Formula, Symmetry, System, Functional, Remark, ⁶⁷Zn principal hyperfine coupling constant (smallest in magnitude) [MHz], Principal component of A(⁶⁷Zn) with the second-largest absolute value [MHz], Largest-magnitude principal value of the ⁶⁷Zn hyperfine tensor [MHz]
wurtzite ZnO, P63mc, "Ir on Zn's site, charge +1, spin 1, about Cs symmetry, nucleus: Zn with 4 O at 1.96 to 1.97 Å, 3.43 Å from the atom with the most spin, mean of 2 alike", HSE06, the isotropic part lacks core polarization, 1.57, 2.28, 3.09